First-principles data

[rev-vdW-DF2] an adlayer of N(CH3)2 on Ni-terminated δ-Ni2Si(100) (axes b < a < c), 1.05 nm² cell (remark: a forced packing, past saturation): work function at an adsorbate density of 6.7 nm⁻² = 3.58 eV, average Bader charge per adsorbate at a coverage of 6.7 nm⁻² = -0.48 e
[rev-vdW-DF2] N(CH3)3 overlayer on Al3Sc(111) with both Al and Sc exposed, supercell area of 1.16 nm²: work function at an adsorbate density of 3.4 nm⁻² = 2.56 eV, average Bader charge per adsorbate at a coverage of 3.4 nm⁻² = -0.10 e
[r²SCAN] cubic niobium (Im-3m), free-standing (110) nanofilm (thickness 0.23 nm), 1 ML thick (remark: this method missed its lab check on elements' work functions): work function = 4.65 eV
[rev-vdW-DF2] an adlayer of N(CH3)2 on Si-terminated tetragonal MoSi2(112), 1.24 nm² cell: work function at an adsorbate density of 3.2 nm⁻² = 3.81 eV, average Bader charge per adsorbate at a coverage of 3.2 nm⁻² = -0.74 e, work function at an adsorbate density of 4.0 nm⁻² = 3.76 eV, average Bader charge per adsorbate at a coverage of 4.0 nm⁻² = -0.75 e, work function at an adsorbate density of 4.8 nm⁻² = 3.73 eV, average Bader charge per adsorbate at a coverage of 4.8 nm⁻² = -0.74 e
[r2SCAN+rVV10] single Ir atom on suspended pristine graphene, 4% biaxial tension applied, adsorption configuration, supercell of 72 atoms excluding the adatom: work function of the atom-bearing side = 4.38 eV
[r2SCAN+rVV10] pseudomorphic Al film on Rh(111), 2-layer film (remark: the slab's magnetism may be an artefact): work function Φ = 3.88 eV, shortest adlayer–Rh(substrate) interatomic distance, first adlayer = 2.51 angstrom, layer-resolved Hirshfeld spin moment per atom of the top layer, absolute value = 0.00 μB
[r2SCAN+rVV10] bare W(110), full inhibitor layer of 1,3-dimethylimidazol-2-ylidene (bound by IMe → C5H7N2* + ½ H2), 1.48 nm² cell, 3.4 molecules per nm² (remark: the full layer is bonded otherwise than a lone molecule): work function Φ = 1.91 eV
[rev-vdW-DF2//r2SCAN+rVV10] N-adsorbed Al(110) (θ = 6.7 N/nm², initially adsorbate-free surface), 0.90 nm² supercell (remark: a rebuilt layer, which a real surface needn't reach; r2SCAN+rVV10 missed its lab check on level shifts): work function Φ = 4.52 eV, modification-induced work function change, ΔΦ = 0.26 eV
[RPBE on rescaled r2SCAN geometries] cubic rhodium silicide (P213), freestanding [110]-oriented nanowire, 0.44 nm in diameter,, 8 atoms per unit cell, composition Rh4Si4 (remark: this method missed its lab check on elements' work functions; partly reconstructed from the ideal cut): work function = 4.11 eV
[RPBE on rescaled r2SCAN geometries] orthorhombic nickel monosilicide (Pnma), freestanding [100]-oriented nanowire, 0.42 nm in diameter,, 6 atoms per unit cell, composition Ni3Si3 (remark: this method missed its lab check on elements' work functions; partly reconstructed from the ideal cut; counted from a Fermi level inside its gap): work function = 4.44 eV
[rev-vdW-DF2] NH2/CoSi2(111) adlayer system with Si termination, supercell area of 1.12 nm² (remark: the surface itself rearranges; may be far too high, as forms that rebuild the surface were set aside): work function at an adsorbate density of 17.0 nm⁻² = 2.52 eV, average Bader charge per adsorbate at a coverage of 17.0 nm⁻² = -0.73 e
[rev-vdW-DF2] an adlayer of SiH on Si-terminated ZrSi2(021) (axes c < a < b), 0.92 nm² cell: work function at an adsorbate density of 10.9 nm⁻² = 4.37 eV, average Bader charge per adsorbate at a coverage of 10.9 nm⁻² = -0.11 e